Compound & Space group & Functional & Result \\
\hline
Sc8C2N3 & C2/m & r²SCAN & λ_ep⟨(ħω)²⟩ in r²SCAN, including any correction for spin–orbit coupling 315 meV²; α²F-weighted log-average phonon energy from r2SCAN, including any correction for SOC 38.0 meV \\
In3Hg3Sc2 & Pmmm & Eliashberg theory (on r2SCAN's linear response, with PBEsol's spin-orbit correction) & λ_ep⟨(ħω)²⟩ in r²SCAN, including any correction for spin–orbit coupling 71 meV²; α²F-weighted log-average phonon energy from r2SCAN, including any correction for SOC 9.2 meV \\
KPt2Ge2 & C2/c & Eliashberg theory (on r2SCAN's linear response, with PBEsol's spin-orbit correction) & λ_ep⟨(ħω)²⟩ in r²SCAN, including any correction for spin–orbit coupling 87 meV²; logarithmic average phonon frequency ω_log 9.7 meV \\
In3ZrMg2 & Cmmm & r²SCAN & λ_ep⟨(ħω)²⟩ in r²SCAN, including any correction for spin–orbit coupling 73 meV²; logarithmic average phonon frequency ω_log 14.9 meV \\
LaIr2Al2 & P4/nmm & Eliashberg theory (on r2SCAN's linear response, with PBEsol's spin-orbit correction) & λ_ep⟨(ħω)²⟩ in r²SCAN, including any correction for spin–orbit coupling 139 meV²; α²F-weighted log-average phonon energy from r2SCAN, including any correction for SOC 9.9 meV \\
ThY4N4 & I4/m & Eliashberg theory (on r2SCAN's linear response, with PBEsol's spin-orbit correction) & λ_ep⟨(ħω)²⟩ in r²SCAN, including any correction for spin–orbit coupling 462 meV²; logarithmic average phonon frequency ω_log 25.0 meV \\
Nb3B2 & P4/mbm & r²SCAN & λ_ep⟨(ħω)²⟩ in r²SCAN, including any correction for spin–orbit coupling 305 meV²; α²F-weighted log-average phonon energy from r2SCAN, including any correction for SOC 32.1 meV \\
Y5AsTe4 & I4/mmm & Eliashberg theory (on r2SCAN's linear response, with PBEsol's spin-orbit correction) & λ_ep⟨(ħω)²⟩ in r²SCAN, including any correction for spin–orbit coupling 70 meV²; α²F-weighted log-average phonon energy from r2SCAN, including any correction for SOC 10.7 meV \\
ScGe (scandium monogermanide) & Cmcm & r²SCAN & λ_ep⟨(ħω)²⟩ in r²SCAN, including any correction for spin–orbit coupling 141 meV²; logarithmic average phonon frequency ω_log 19.9 meV \\
CuScSi & P-62m & r²SCAN & λ_ep⟨(ħω)²⟩ in r²SCAN, including any correction for spin–orbit coupling 99 meV²; α²F-weighted log-average phonon energy from r2SCAN, including any correction for SOC 23.1 meV \\
FeB-type hafnium monoboride & - & Eliashberg theory (on r2SCAN's linear response, with PBEsol's spin-orbit correction) & λ_ep⟨(ħω)²⟩ in r²SCAN, including any correction for spin–orbit coupling 476 meV²; logarithmic average phonon frequency ω_log 24.9 meV \\
RuNi3Si2 & Pmc21 & r²SCAN & λ_ep⟨(ħω)²⟩ in r²SCAN, including any correction for spin–orbit coupling 154 meV²; α²F-weighted log-average phonon energy from r2SCAN, including any correction for SOC 19.7 meV \\